cubic Mg₂RhZr (F-43m) / DFT-r2SCAN / lattice constant a: 6.608 Å
ilmenite-type lithium metaniobate (R-3), Ni incorporated on the Li sublattice, 1 out of 8 / DFT-r2SCAN / lattice constant a: 5.203 Å / lattice constant c: 14.16 Å / mean distance from the doped site to its 6 nearest neighbours: 2.121 Å / change in volume per atom: -0.672 %
monoclinic AgHgRbSe₂ (C2/m), Ni incorporated on the Ag sublattice, 1 out of 6 / DFT-r2SCAN / lattice constant a: 13.95 Å / lattice constant b: 4.386 Å / lattice constant c: 10.05 Å / mean distance from the doped site to its 6 nearest neighbours: 2.701 Å / change in volume per atom: -1.550 %
PbCd3Se2Te2 (Cm), As substituting for Te (next to 4 Cd), 1 in 8 / DFT-r2SCAN / lattice constant a: 16.37 Å / lattice constant b: 4.450 Å / lattice constant c: 7.715 Å / mean distance from the doped site to its 4 nearest neighbours: 2.616 Å / change in volume per atom: -0.991 %
Zr2ZnSi (Amm2) / DFT-r2SCAN / lattice constant a: 3.775 Å / lattice constant b: 3.847 Å / lattice constant c: 10.13 Å
monoclinic As₃Ga₇P₄ (Cm) / DFT-r2SCAN / lattice constant a: 6.787 Å / lattice constant b: 3.918 Å / lattice constant c: 22.52 Å
hexagonal In₇Sn₃ (P6₃mc), Ga incorporated on the In sublattice (6-fold site), 1 out of 28 / DFT-PBEsol / lattice constant a: 10.21 Å / lattice constant c: 5.863 Å / mean distance from the doped site to its 6 nearest neighbours: 2.828 Å / change in volume per atom: -0.965 %
tetragonal AlRh₄ (I4/m), Sn incorporated on the Al sublattice, Sn doping level: 16.7% / DFT-r2SCAN / lattice constant a: 6.005 Å / lattice constant c: 3.849 Å / mean distance from the doped site to its 12 nearest neighbours: 2.750 Å / change in volume per atom: 1.417 %